First-principles data

Calculations on Ti2YKO6 [#38] with PBEsol yield an electron effective mass of 1.19 mₑ. With PBEsol, we obtain for ilmenite-type MnGeO3 (at 20 gigapascals) an electron effective mass of 0.36 mₑ. With PBEsol, we obtain for In5AlP6 [Cm] (+3% uniaxial strain along [001]) an electron effective mass of 0.07 mₑ. Calculations on Hf2PbBaO6 [#123] (sheared by +5.4% between the [100] and [001] axes) with r2SCAN (remark: doubtful) yield an electron effective mass of 0.84 mₑ. Calculations on YGaN2 [P-4m2] (-1.5% uniaxial strain along [001]) with PBE yield an electron effective mass of 0.21 mₑ. Calculations on InAl2GaPAs3 [Pm] (+1.5% biaxial strain in the (001) plane) with RPBE (remark: doubtful) yield an electron effective mass of 0.09 mₑ. Calculations on YAlO3 [R-3c] with PBE yield an electron effective mass of 1.05 mₑ. With PBEsol, we obtain for Ba3HfTi2O9 [P4/mmm] (at 15 GPa) an electron effective mass of 0.58 mₑ. Calculations on Sc2GeSb2Se7 [#164] (biaxial ε∥ = +1.5%, (0001) plane) with LDA yield an electron effective mass of 0.23 mₑ. With PBE+U, we obtain for Cs2BaV4O12 [P4/mmm] (remark: doubtful) an electron effective mass of 2.82 mₑ. With PBEsol, we obtain for HgIn2Se4 [Aem2] (remark: doubtful: the gap is so narrow that the bands may be inverted) an electron effective mass of 0.05 mₑ. With PW91, we obtain for BiLi3 [#194] an electron effective mass of 0.28 mₑ. With PBE, we obtain for ScInN2 [P4/mmm] an electron effective mass of 0.09 mₑ. Calculations on GeSi6C7 [#160] (uniaxial strain ε = +1% along [11-20]) with GFN1-xTB (tight binding) yield an electron effective mass of 0.52 mₑ. Calculations on SnSi7C8 [#160] (sheared by +2.4% between the [0001] and [1-100] axes) with PBEsol (remark: doubtful) yield an electron effective mass of 0.50 mₑ. Calculations on AlY2N3 [#12] with r2SCAN+SOC (remark: doubtful) yield an electron effective mass of 0.30 mₑ. With PBE+D4, we obtain for Cu2AlGaO4 [P-31m] an electron effective mass of 0.55 mₑ. With AM05+U, we obtain for thortveitite-type V2Zn2O7 an electron effective mass of 1.37 mₑ. With rev-vdW-DF2, we obtain for Mo4SeTe7 [#156] (biaxial ε∥ = +0.5%, (0001) plane) (remark: doubtful) an electron effective mass of 0.80 mₑ. With PBE, we obtain for Li3Na3Sb2 [#156] (cell parameters taken from Na3Li3As2) an electron effective mass of 0.35 mₑ. Calculations on AlGa2In2P5 [#160] (biaxial ε∥ = -1.2%, (0001) plane) with PBEsol yield an electron effective mass of 0.11 mₑ. With PBE, we obtain for AlGa2BAs4 [#6] (uniaxial strain ε = -1.5% along [100]) an electron effective mass of 0.20 mₑ. Calculations on SnMg2SiN4 [#82] (uniaxial strain ε = -0.8% along [001]) with PBE yield an electron effective mass of 0.25 mₑ. With mBJ, we obtain for Ti5SiN8 [F-43m] (-1% biaxial strain in the (001) plane) an electron effective mass of 0.43 mₑ.